Computed values

- Hf<sub>2</sub>CN<sub>4</sub> [P-3m1, no. 164], uniaxially strained by +1% along [0001]: vdW-DF-cx calculated E<sub>gap</sub> 2.44 eV